- surface reaction CO(ads) → C(ads) + O(ads) on Ir(111) with CO preadsorbed at a coverage of 7.8 nm⁻², slab area 1.03 × 10⁻¹⁴ cm² per cell: r²SCAN+rVV10//rev-vdW-DF2 (remark: the same calculation in rev-vdW-DF2 missed its lab check on clean surfaces' barriers; the layer rearranges into a higher form than its reference, and a lower one may exist) activation barrier from the adsorbed reactant 3.45 eV, reverse activation barrier from the separately adsorbed products 2.09 eV, energy of the transition state relative to the gas-phase reactant 1.56 eV, energy of the transition state less that on the clean surface, both relative to the gas 0.74 eV
- CHCCHCCO* dissociation into CHCCHC* and CO* on Rh(100): RPBE//rev-vdW-DF2 activation barrier from the adsorbed reactant 0.56 eV, energy of the transition state relative to the gas-phase reactant -3.70 eV
- reaction chd* → cyclo[CH2CHCHCHCHCH]* + H* on Ru(0001) precovered with 2.5 acac per nm², 1.59 nm² cell, acac: acetylacetonate, chd: 1,3-cyclohexadiene: r²SCAN+rVV10//rev-vdW-DF2 (remark: the same calculation in rev-vdW-DF2 missed its lab check on clean surfaces' barriers) activation barrier from the adsorbed reactant 0.01 eV
- CH2OH(ads) → CHOH(ads) + H(ads) on Al-terminated NiAl(100): RPBE//rev-vdW-DF2 activation barrier from the adsorbed reactant 1.43 eV
- CH3CH2I* → C2H5* + I* on acac-precovered Mo(110) (2.3 acac/nm²), 1.75 nm² cell, acac: acetylacetonate: RPBE//rev-vdW-DF2 (remark: the layer has a lower arrangement that the search missed; the reactant is unbound in this method, so this means little) activation barrier from the adsorbed reactant 0.99 eV
- the reaction CH3CH2CH3* → CH3CH2CH2* + H* on Al-terminated Ni2Al3(10-11): rev-vdW-DF2 (remark: this method missed its lab check) activation barrier from the adsorbed reactant 1.09 eV, energy of the transition state relative to the gas-phase reactant 0.79 eV